Simulation summary

Q: What does rev-vdW-DF2 give for single Sr atom on free-standing monolayer 1H-TaS2 with a single Ta vacancy (at the transition state for crossing the sheet)?
A: The deformation energy of the sheet is 1.71 eV.

Task: estimate the r2SCAN+rVV10 result for an isolated Br atom on free-standing pristine single-layer 1H-WSe2 (at the top of the permeation barrier) (remark: bonds of the sheet break open; new bonds form within the sheet).
Answer: sheet deformation energy 7.74 eV, total magnetic moment 1 μ_B, largest antiparallel local magnetic moment (magnitude, within the PAW sphere) 0.35 μ_B and magnitude of the largest atomic moment in its PAW sphere 0.50 μ_B

Q: What does r2SCAN+rVV10 give for one He atom on free-standing monolayer 1H-MoSe2 with O in place of one Se of the upper face (at the transition state for passing through)?
A: The sheet deformation energy is 1.04 eV, the total magnetic moment is 0.00 μ_B, the largest antiparallel local magnetic moment (magnitude, within the PAW sphere) is 0.62 μ_B and the magnitude of the largest atomic moment in its PAW sphere is 0.65 μ_B.

Task: estimate the r2SCAN+rVV10 result for Ga adatom on free-standing O-doped 1H-MoSe2 monolayer (one upper-face Se replaced by O) (at the transition state for crossing the sheet).
Answer: deformation energy of the sheet 5.18 eV

Q: What does r2SCAN+rVV10 give for one Ti atom on free-standing pristine monolayer 1H-WSe2, at 4% biaxial tension (at the transition state for crossing the sheet)?
A: The deformation energy of the sheet is 3.27 eV.